Calculated properties

TiSSe (space group P-3m1) by HSE06+D3(BJ) => E_f -1.44 eV per atom
ZrIr2Ga (space group P4/mmm) by vdW-DF2 => E_f -0.65 eV per atom
Sr4PBiO (space group I4mm) by HSE06 hybrid DFT (remark: without LO-TO splitting) => highest optical phonon frequency at Γ 313 cm⁻¹
AgAl2S3I (space group Cm) by DFT (PBEsol) (remark: without LO-TO splitting) => highest optical phonon frequency at Γ 454 cm⁻¹
Rb5AuI4 (space group I4/mmm), +1.5% (001) biaxial strain, out-of-plane dimension fixed by HSE06 hybrid DFT => calculated E_g (direct) 3.532 eV
Al4NPAs2 (space group P-42m) by PET-MAD-S 1.6 (machine-learned potential) (remark: without LO-TO splitting) => highest optical phonon frequency at Γ 507 cm⁻¹
SrPbF6 (strontium hexafluoroplumbate(IV)) (space group R-3) by DFT (PBEsol) (remark: doubtful) => hole eff. mass (directional harmonic avg.) 7.554 m0
CuO (copper(II) oxide) (space group P3m1) by mTASK => electronic DOS in a window of about ±0.2 eV centered on the Fermi energy 1.101 states/eV per atom